Ba4Ta2S9 (C2/c); G₀W₀@r2SCAN (with r2SCAN's spin-orbit coupling added); calculated smallest direct gap from G0W0 with spin-orbit coupling: 2.69 eV; calculated energy difference between the lowest direct and fundamental quasiparticle gaps (G₀W₀ including spin–orbit coupling): 0.05 eV
In12Ga4BiP15 (I-43m); r2SCAN meta-GGA; modulus of elasticity in shear: 37 GPa; Young's modulus of elasticity: 94 GPa
La3LuMo6O24 (P1), no spin; r2SCANh; calculated Eg (direct): 4.67 eV; ρ: 5.20 g/cm3
Sr₁₉O₁₈(O₂) (No. 85); r2SCAN meta-GGA; net magnetic moment μ: 0.00 μB/atom
Ni₇Al₆Si₂ (No. 166), interstitial He atom (Heᵢ); r2SCAN meta-GGA; Eb of one added He atom: -1.95 eV; relaxation volume of one He interstitial: 4.2 Å3; change in the cell's net magnetic moment due to a single helium interstitial: 0.00 μ_B
RbY₂CuS₄ (No. 63); r2SCAN meta-GGA; mean atomic volume: 23.4 Å3/atom
SmScAl (No. 139); r2SCAN meta-GGA; formation energy from the elements: -0.30 eV/atom
Ag₁₆Cd₇TcSi₈Te₈Se₂₄ (No. 8); r2SCAN+rVV10; site magnetic moment (max.): 3.26 μ_B; magnetization: 0.00 T; energy change from FM to the most stable non-FM ordering: -2 meV per magnetic atom
Hf₂TaW₃ (No. 194), (213̄0) facet; r2SCAN meta-GGA; specific surface energy: 3.09 J m⁻²
La₂Au (No. 62), (111) facet; DFT (PBEsol) (remark: perhaps lowered by a distortion); specific surface energy: 0.96 J m⁻²
HfTi₄N (No. 15); r2SCAN meta-GGA; formation energy from the elements: -0.69 eV/atom
TlGa₃N₄ (No. 121), (105) facet; r2SCAN meta-GGA (remark: may be polar); specific surface energy: 1.79 J m⁻²
TlGa₂AlAs₄ (No. 82), (102) facet; r2SCAN meta-GGA; specific surface energy: 0.64 J m⁻²
wurtzite boron nitride, (213̄0) facet; r2SCAN+rVV10; specific surface energy: 2.68 J m⁻²
Cd₂Zn₂PSe₂I (No. 7); r2SCAN+rVV10; bulk modulus B0: 51 GPa
CaO₂ (calcium dioxide) (No. 15); HSE06 hybrid DFT; calculated band gap: 5.48 eV
K₂MgIr₈Al₅Ge₂ (No. 139); r2SCAN+rVV10; ρ: 10.49 g/cm3; energy relative to competing phases: 82 meV/atom; crystal binding energy relative to isolated atoms: 5.75 eV/atom; Fermi-level density of states: 0.34 per eV per atom
K4RuSb3F24 (Pmmm); PBE0; ρ: 3.22 g/cm3; energy relative to competing phases: 5 meV/atom
GaB6 (R-3m); r2SCAN meta-GGA; formation energy from the elements: 0.09 eV/atom
CoSc₁₀AlTa₂Nb₁₀O₄₈ (No. 1); r2SCAN meta-GGA; formation energy from the elements: -3.25 eV/atom
Pt5AgSn2 (P4/mmm); r2SCAN meta-GGA; ρ: 16.54 g/cm3; energy relative to competing phases: 77 meV/atom; crystal binding energy relative to isolated atoms: 5.02 eV/atom; Fermi-level density of states: 0.44 per eV per atom
Ba₂HfOsO₆ (No. 225); r2SCAN meta-GGA; net magnetic moment μ: 0.20 μB/atom
Ba₈Sb₅I (No. 82); r2SCAN+rVV10; formation energy from the elements: -1.45 eV/atom
LiCu3Zr2O6 (C2/m); DD-RSH-CAM with spin-orbit coupling; calculated DD-RSH-CAM Eg(min. direct) − Eg(fundamental): 0.17 eV
Dy₁₅Mg₂I₁₅Cl₃₂ (No. 1), (201) facet; r2SCAN+rVV10; specific surface energy: 0.10 J m⁻²
Ba₂BeS₂F₂ (No. 72); G₀W₀@r2SCAN; calculated fundamental band gap from G₀W₀: 5.56 eV
1T-titanium disulphide; r2SCAN+D4; ρ: 3.18 g/cm3; energy relative to competing phases: -28 meV/atom; vs experiment: density 3.22 g/cm³ (approximate)
CsLiAl4Sb2Te4 (C2), (061) surface; r2SCAN+rVV10 (remark: a learned potential puts a cut that couldn't be used 0.11 J/m² lower); χ (semilocal DFT): 3.37 eV; ionization energy (IE) calculated with a semilocal XC functional: 4.91 eV
Ti₈Sn₁₅TeO₄₈ (No. 35); HSE06 hybrid DFT; calculated band gap: 2.39 eV
Er₂RhSi₃ (No. 70); r2SCAN+rVV10; ρ: 7.77 g/cm3; energy relative to competing phases: 14 meV/atom; Fermi-level density of states: 0.24 per eV per atom
Hf₄N₅ (No. 87), (130) facet; r2SCAN meta-GGA; electron work function: 2.62 eV
TiV₅C₃ (No. 12), (010) facet; r2SCAN+rVV10; electron work function: 3.52 eV